## V5Ge3 [I4/mcm]
SCAN results
spin moment of V: 0.80 μB